DFT results

We ran r2SCAN+rVV10 on Pb₂Sn₂SeS₂Te (No. 8) and found that its enthalpy of formation is -0.52 eV atom⁻¹. When MgZn₅O₆ (No. 164) (at a pressure of 12 GPa) is calculated with PBEsol, the static εr is 17.3.